Calculated properties

[transition-state theory on HSE06-D3(BJ)//r2SCAN+rVV10 (no better than guessing on published processes)] Cu2O(100) with 5.6 bridging OH per nm² (a model of copper's native oxide) versus methylated amorphous SiO2 (a model of SiOCH), with 2.8 Si-CH3 and 1.4 OH per nm², initial uptake of bis(ethylcyclopentadienyl)ruthenium after the inhibitor acetylacetone (enol) (100 Pa; a layer with a one-molecule gap in each cell wherever it stays), precursor at 10 Pa (remark: r2SCAN+rVV10 missed its lab check on sticking probabilities; first steps on ideal surfaces, not a film's selectivity; one patch of a glass that a learned potential made; the slab may have a lower form; this approach missed its lab check on selectivity; uptake on SiOCH may be too high; uptake on oxidised Cu may be too low): orders of magnitude in uptake-rate ratio, oxidized Cu over SiOCH, at 250 °C = 8.3, orders of magnitude in uptake-rate ratio, oxidized Cu over SiOCH, at 350 °C = 6.3